Calculated properties

La$_2$Ni$_4$BiSb$_3$ (space group P-4m2, no. 115)
functional: DFT-r2SCAN
average Bader volume of La: 22.5 Å3
average Bader volume of Ni: 15.5 Å3
average Bader volume of Bi: 24.7 Å3
average Bader volume of Sb: 25.1 Å3